DFT results

According to r2SCAN+SOC, V$_\text{Al}^{0}$ (next to 8 Al, 2 Cu and 2 Ti) in TiAgCuAl$_9$ [P4mm, No. 99] (24-atom simulation cell) has a density of states within about 0.4 eV of the Fermi level of 0.446 states/eV per atom.

According to HSE06 hybrid DFT, the double perovskite Ca₂FeMoO₆ (010) surface (5.5 Å thick layer) has a magnetic moment of 0.4 μB/atom.

At the HISS level, a SrNi$_3$Ge$_2$(10$\bar{1}$0) slab [P6$_3$/mmc, No. 194] (10.4 Å thick) (remark: doubtful: it includes the strain energy of another functional's geometry) shows a surface energy of 1.7 J/m2.

According to GGA-PBEsol, RbZnInAs$_2$ [C2/m, No. 12] (remark: without LO-TO splitting) has a highest zone-center phonon of 223 cm-1.

According to HSE06 hybrid DFT, Cs$_2$SnBr$_2$Cl$_2$I$_2$ [Fmmm, No. 69] has a formation energy of -1.4 eV/atom.

At the r2SCAN+SOC level, the (001) surface of LaRhGe [C2/m] (10.4 Å film) shows a work function of 2.5 eV.

According to r2SCAN meta-GGA, a LaRhPdSbAs(100) slab [P4/nmm, No. 129] (8.9 Å thick) has a mean distance to the nearest neighbour of 2.650 Å, a distance between the film's outermost nuclei of 7.240 Å and a shortest distance between two atoms of 2.377 Å.

According to HSE12s, a BaZn$_2$Al(11$\bar{2}$0) slab [R$\bar{3}$m, No. 166] (6.6 Å thick) has a calculated band gap of 0.0 eV.

According to r2SCAN meta-GGA, a Ti$_4$InC$_2$P(11$\bar{2}$0) slab [P$\bar{6}$m2, No. 187] (6.2 Å thick) has a surface energy of 2.3 J/m2.

According to GGA-PBEsol, NbW$_3$ [Fm$\bar{3}$m, No. 225] has a density of states within about 0.2 eV of the Fermi level of 0.401 states/eV per atom, a mean Fermi velocity of 8.011 10⁵ m/s, a shear modulus (Hill average) of 130.1 GPa, a Young's modulus (Hill average) of 339.1 GPa, an elastic constant C11 of 494.1 GPa and an elastic constant C12 of 184.7 GPa.

According to MACE-MPA-0 (machine-learned potential), Mg$_2$YSc$_3$Pd$_6$ [I4mm, No. 107] has a shear modulus (Hill average) of 31.68 GPa, a Young's modulus (Hill average) of 85.09 GPa, a highest zone-centre vibration of the computed cell of 264.5 cm⁻¹, an energy of mixing from MgSc2Pd3 and MgY2Pd3 in the P4/mmm structure of 9.348 meV/atom, a Poisson's ratio (Hill average) of 0.343 and a longitudinal speed of sound in a polycrystal of 4.371 km/s.

According to rMS-RPBEl, Sn$_\text{Ta}$ (6-fold site) in ZrTa$_4$C$_3$ [P6$_3$/mmc, No. 194] (12.5% Sn-doped) has a density of states within about 0.4 eV of the Fermi level of 0.518 states/eV per atom.

According to HSE06 hybrid DFT, CaMgCu [P31m, No. 157] has a density of states within about 0.4 eV of the Fermi level of 0.499 states/eV per atom.

At the HSE06 hybrid DFT level, a MoRu$_2$Ni$_2$(110) slab [I4mm, No. 107] (5.5 Å thick) shows a density of states within about 0.2 eV of the Fermi level of 0.764 states/eV per atom.

At the r2SCANh level, Ca$_2$Ru$_3$O$_8$ [P1, No. 1] shows a calculated widest gap near the Fermi level of 1.014 eV, a calculated gap between filled and empty levels of 1.014 eV and a largest spin moment on one atom of 1.303 μB.

According to GGA-PBEsol, Nb$_2$MoGe$_6$ [C222, No. 21] has a bulk modulus of 165 GPa.

At the MACE-MPA-0 (machine-learned potential) level, La4Pt2Pd2As3P [Imm2] shows a formation energy of -1.3 eV/atom.

At the optB88-vdW level, Cd4ZnHgS6 [Cm] shows a hole mass (harmonic mean over directions) of 0.280 m_e.

According to optB86b-vdW, VCrIr6 [P-6m2] has a density of states within about 0.4 eV of the Fermi level of 0.674 states/eV per atom.

According to r2SCAN meta-GGA, a slab cut parallel to the (010) plane of barium disilicide (BaSi$_2$) (~8 Å thick, outermost Ba replaced by La) has a density of states within about 0.2 eV of the Fermi level of 0.328 states/eV per atom.

At the HSE06 hybrid DFT level, a TiGa$_2$(001) slab [I4$_1$/amd, No. 141] (6.0 Å thick) (remark: doubtful) shows a density of states within about 0.2 eV of the Fermi level of 0.376 states/eV per atom.

According to r2SCAN meta-GGA, a (100)-oriented surface of magnesium acetylide (MgC$_2$) [P4$_2$/mnm, No. 136] (7.8 Å thick) has a surface energy of 1.2 J/m2.

At the DFT-LDA level, S$_\text{Se}^{0}$ in MoSSe [Pmma, No. 51] (supercell size: 24 atoms, reference: pure elements) (remark: doubtful: it includes the strain energy of another functional's geometry) shows a formation energy of -0.5 eV.

According to DFT-LDA, Ti substituting for V in MgVO3 [Cmcm] (1 in 6) has a calculated widest gap near the Fermi level of 2.389 eV and a calculated gap between filled and empty levels of 0.640 eV.